Computed values

Q: What does DD-r²SCAN give for the hydrogen-fluorine pair (H_i–F_i) in monoclinic HfO2 (total magnetic moment 0 μB for q = 0 and 1 μB for q = -1) (remark: one charge is never the lowest (negative U); such values missed their lab check)?
A: The lattice relaxation energy in charge state 0, starting from the relaxed structure of charge state -1 is 1.08 eV, the electron–phonon coupling strength (Huang–Rhys factor) in charge state 0, from the geometry of charge state -1 is 28, the effective phonon frequency ħΩ for charge state 0 in the 0/-1 configuration coordinate diagram is 32 meV and the effective phonon frequency ħΩ for charge state -1 in the 0/-1 configuration coordinate diagram is 29 meV.